Calculated properties

Q: What does r2SCAN with semicore states give for a Ga atom (bonded to 4 O at 1.84 to 1.89 Å) (the lower in coupling of 2 such) in amorphous InGaZnO4 (cooled at 270 K/ps) (defect-free, quenched sample 1) (remark: such values missed their lab check; a learned potential made the glass)?
A: The quadrupole coupling C_Q of ⁷¹Ga is -16.6 MHz.

Q: What does HSE06 on r2SCAN geometries give for a Ga atom (bonded to 4 O; 3.21 Å from the defect) at an O vacancy holding two H (charge 0; as two H on metals; the missing O was bonded to 1 In and 2 Ga; nearest metals Ga at 2.1 Å, Ga at 2.4 Å, In at 2.5 Å, Ga at 2.9 Å and Ga at 3.3 Å) in amorphous In-Ga-Zn-O (In:Ga:Zn = 1:4:1) (remark: such values missed their lab check; a learned potential made the glass)?
A: The quadrupole coupling C_Q of ⁷¹Ga is 17.3 MHz.

Task: estimate the LAK on r2SCAN geometries result for a Ga atom (bonded to 4 O; 3.22 Å from the defect) at interstitial H (charge -1; as a hydroxyl; nearest metals Zn at 2.3 Å, Ga at 2.5 Å, Zn at 2.6 Å, In at 2.8 Å and Zn at 2.9 Å) in amorphous In-Ga-Zn oxide (In:Ga:Zn = 4:2:3) (remark: such values missed their lab check; a learned potential made the glass; it may ionize in a larger cell; metals trap two of the electrons, and in HSE06 such forms are almost never as stable as charge +1; includes a lasting rearrangement of the glass).
Answer: quadrupole coupling C_Q of ⁷¹Ga 10.0 MHz

Task: estimate the HSE06 on r2SCAN geometries result for a Ga atom (bonded to 4 O; to 5 O without the defect; 3.19 Å from the defect) at interstitial H (charge -1; as H on metal; nearest metals Ga at 1.7 Å, Ga at 1.8 Å, Ga at 2.6 Å, Ga at 3.2 Å and Ga at 3.4 Å) in amorphous Ga2O3 (remark: such values missed their lab check; a learned potential made the glass; usually not the lowest form at this charge; the sign means little, as η is near 1).
Answer: quadrupole coupling C_Q of ⁷¹Ga 18.7 MHz

Q: What does HSE06 on r2SCAN geometries give for a Ga atom (bonded to 4 O; 3.02 Å from the defect) at interstitial H (charge -1; as H on metal; nearest metals Ga at 1.6 Å, In at 1.9 Å, Ga at 2.7 Å, In at 2.9 Å and Ga at 3.0 Å) in amorphous In-Ga oxide (In:Ga = 1:1) (remark: such values missed their lab check; a learned potential made the glass; usually not the lowest form at this charge)?
A: The quadrupole coupling C_Q of ⁷¹Ga is -21.7 MHz.

Task: estimate the LAK on r2SCAN geometries result for a Ga atom (bonded to 5 O at 1.88 to 2.17 Å) in amorphous gallium zinc oxide with an atomic Ga:Zn ratio of 2:1 (defect-free quenched configuration #1) (remark: such values missed their lab check; a learned potential made the glass).
Answer: quadrupole coupling C_Q of ⁷¹Ga -11.6 MHz

Task: estimate the HSE06 on r2SCAN geometries result for a Ga atom (bonded to 4 O; 2.57 Å from the defect) at interstitial H (charge +1; as a hydroxyl; nearest metals Zn at 2.5 Å, In at 2.5 Å, Ga at 2.6 Å, Zn at 2.7 Å and Zn at 3.0 Å) in amorphous In-Ga-Zn-O (In:Ga:Zn = 5:1:6) (remark: such values missed their lab check; a learned potential made the glass; includes a lasting rearrangement of the glass).
Answer: quadrupole coupling C_Q of ⁷¹Ga -20.5 MHz

Q: What does LAK on r2SCAN geometries give for a Ga atom (bonded to 4 O at 1.82 to 1.86 Å) in amorphous In-Ga-Zn-O (In:Ga:Zn = 1:3:2) (defect-free quenched configuration #5) (remark: such values missed their lab check; a learned potential made the glass)?
A: The quadrupole coupling C_Q of ⁷¹Ga is 16.3 MHz.

Q: What does r2SCAN give for a Ga atom (bonded to 4 O; 3.81 Å from the defect) at interstitial H (charge -1; as H on metal; nearest metals Ga at 1.7 Å, Ga at 1.8 Å, Ga at 2.3 Å, Ga at 2.8 Å and In at 3.3 Å) in amorphous indium gallium oxide with an atomic In:Ga ratio of 1:5 (remark: such values missed their lab check; a learned potential made the glass; usually not the lowest form at this charge)?
A: The quadrupole coupling C_Q of ⁷¹Ga is -18.3 MHz and the field-gradient asymmetry η is 0.20.